First-principles data

We ran HSE06 on NbTaTe$_{4}$ [No. 187] and found that its sizes of the largest moments within atomic spheres (Nb) is 0.69 μB and its sizes of the largest moments within atomic spheres (Ta) is 0.45 μB.
We ran r2SCAN on ScTi2Pd3 [Cmmm] and found that its plasma frequency is 3.90 eV, its rms Fermi velocity is 3.47 ×10⁵ m/s, its resistivity times mean free path is 12.4 ×10⁻¹⁶ Ω m², its lowest plasma frequency is 3.60 eV, its highest plasma frequency is 4.24 eV and its resistivity times mean free path along best axis is 10.8 ×10⁻¹⁶ Ω m².
We ran r2SCAN+rVV10 on Ge$_{3}$SbSe$_{6}$ [No. 11] and found that its states at the Fermi level per eV per atom of its element (Ge 4s) is 0.13, its states at the Fermi level per eV per atom of its element (Ge 4p) is 0.042, its states at the Fermi level per eV per atom of its element (Sb 5s) is 0.019, its states at the Fermi level per eV per atom of its element (Sb 5p) is 0.090 and its states at the Fermi level per eV per atom of its element (Se 4p) is 0.19.
When Mg2Pd5Ag [I4/mmm] is calculated with r2SCAN, the absorption of a small sphere in water (400 to 700 nm) is 19 μm²/μm³ and the absorption of a small sphere in water (700 to 1350 nm) is 6.7 μm²/μm³.
When Mg2Pd9Zn [P4/mmm] is calculated with r2SCAN, the mean interband ε2 from 800 to 2500 nm is 36.
We ran r2SCAN on Al$_{3}$LaSi$_{2}$ [No. 191] and found that its states at the Fermi level is 0.47 per eV per atom.
We ran r2SCAN on Cu3Al [Pmmm] and found that its unscreened plasma energy of free electrons is 8.55 eV, its least unscreened plasma energy over polarisations is 8.33 eV, its lowest plasmon is 14.67 eV, its plasmonic quality −ε1/ε2 at 633 nm is 2.4, its sunlight absorbed by an opaque piece is 22 % and its daylight through a 10 nm film is 46 %.
We ran r2SCAN on LaSrNa$_{2}$F$_{8}$ [No. 119] and found that its magnetisation is 0.064 T and its spin polarisation at Fermi level is -100 %.
When BiGa$_{5}$Ba$_{5}$ [No. 187] is calculated with r2SCAN, the absorption of a small sphere in water (400 to 700 nm) is 15 μm²/μm³ and the absorption of a small sphere in water (700 to 1350 nm) is 3.8 μm²/μm³.
We ran r2SCAN on AuIr$_{2}$RuLa$_{6}$ [No. 146] and found that its elastic constant (C11) is 64.3 GPa, its elastic constant (C12) is 35.1 GPa, its elastic constant (C13) is 33.6 GPa, its elastic constant (C33) is 62.1 GPa, its elastic constant (C44) is 21.1 GPa and its elastic constant (C14) is -0.9 GPa.
When TaRhBaO$_{6}$ [No. 149] is calculated with r2SCAN, the sizes of spin moments (with spin-orbit coupling, Rh) is 0.91 μB.
When ZnHfCaSb$_{3}$ [No. 11] is calculated with r2SCAN+rVV10, the nearest neighbours (Zn–Sb) is 2.66 Å, the nearest neighbours (Hf–Sb) is 2.87 Å and the nearest neighbours (Ca–Sb) is 3.22 Å.